Simulation summary

PET-OMat-S (machine-learned potential) run on Zr2PdZn in P4/mmm finished: shear modulus (Hill average) = 25.99 GPa, Young's modulus (Hill average) = 72.50 GPa, elastic constant C11 = 133.8 GPa, elastic constant C12 = 100.6 GPa, elastic constant C13 = 109.0 GPa, elastic constant C33 = 126.1 GPa
PET-OMat-S (machine-learned potential) run on L12 Pd3Au finished: shear modulus (Hill average) = 38.00 GPa, Young's modulus (Hill average) = 105.7 GPa, energy of mixing from Pd and Au in the Fm-3m structure = -65.62 meV/atom, Poisson's ratio (Hill average) = 0.391, longitudinal speed of sound in a polycrystal = 3.969 km/s, transverse speed of sound in a polycrystal = 1.680 km/s
GGA-PBEsol run on TiNbO4 in Cmmm finished: volume = 11.0 Å³/atom
GGA-PBEsol run on Sr4BiSb in I4mm, (100)-oriented surface, slab thickness = 7.5 Å finished: surface energy = 0.54 J/m2
MACE-MPA-0 (machine-learned potential) run on marcasite-type RuP2 in Pnnm, neutral interstitial P, 24-atom simulation cell, Ru-rich chemical potentials finished: formation energy = 3.90 eV
r²SCAN run on BeNi in Pm-3m finished: density of states within about 0.2 eV of the Fermi level = 0.467 states/eV per atom, mean Fermi velocity = 4.329 10⁵ m/s
revPBE run on SnPb2HgSeTe3 in Pm (remark: doubtful: it includes the strain energy of another functional's geometry) finished: energy of mixing from Pb3HgSeTe3 and Sn3HgSeTe3 in the Amm2 structure = 3.420 meV/atom
PBEsol+D3 run on ordered InSe0.75S0.25 in C2/m, atomically thin sheet, N = 2 layers finished: electron affinity = 4.53 eV
r²SCAN run on K2GeAs2 in C2/c, Se dopant on an As site, substitution level 1/12 finished: net spin moment of the cell = 1 μB
r²SCAN run on chalcopyrite CuAlS2, (110)-oriented surface, slab thickness = 7.4 Å finished: surface energy = 0.64 J/m2
LDA run on CaSnF2I2 in P4mm, atomically thin sheet, N = 2 layers (remark: doubtful) finished: electron affinity = 3.82 eV
GGA-PBE run on Ca2PI in R-3m, (11-20)-oriented surface, slab thickness = 4.3 Å finished: ionization potential = 4.00 eV
HSE run on HfSe2, Pt substituting for Hf in a sheet, 1 in 12 finished: electron affinity = 4.73 eV
GGA-PBE run on LiGaSe2 in R3m, (11-20)-oriented surface, slab thickness = 6.1 Å finished: electron affinity = 4.37 eV
PET-MAD-S 1.6 (machine-learned potential) run on SnSi5C6 in P3m1 finished: formation energy = -0.06 eV/atom
PET-OMat-S (machine-learned potential) run on ordered AlSb0.25As0.75 in P-43m finished: shear modulus (Hill average) = 35.66 GPa, Young's modulus (Hill average) = 89.71 GPa, highest zone-centre vibration of the computed cell = 372.5 cm⁻¹, energy of mixing from AlAs and AlSb in the F-43m structure = 25.15 meV/atom
GGA-PBEsol run on ordered Ta0.5Nb0.5C in R-3m, (11-20)-oriented surface, slab thickness = 4.7 Å finished: density of states within about 0.2 eV of the Fermi level = 0.617 states/eV per atom
GGA-PBEsol run on ordered Al0.5In0.5GaS3 in R3 finished: formation energy = -0.72 eV/atom
MACE-MPA-0 (machine-learned potential) run on rhombohedral BaTiO3 in R3m, neutral Ba vacancy, 35-atom cell, from the pure elements finished: formation energy = 8.18 eV
LDA run on rock-salt InN in Fm-3m, (001)-oriented surface, slab thickness = 9.3 Å (remark: doubtful: it includes the strain energy of another functional's geometry) finished: surface energy = 1.09 J/m2
PBE0@PBE run on HfZrO4 in P21/m, (010) surface, 5.4 Å film finished: ionization potential = 7.37 eV
GGA-PBEsol run on MgCdAsCl in P3m1 finished: volume = 27.6 Å³/atom
GGA-PBEsol run on NiPt in R-3m, (10-10)-oriented surface, slab thickness = 5.4 Å finished: density of states within about 0.2 eV of the Fermi level = 1.671 states/eV per atom, spin polarisation near the Fermi level = -55.47 %, largest spin moment on one atom = 0.872 μB
GGA-PBEsol run on ordered NiGe0.5Si0.5 in Pmm2, (110)-oriented surface, slab thickness = 6.8 Å finished: work function = 4.80 eV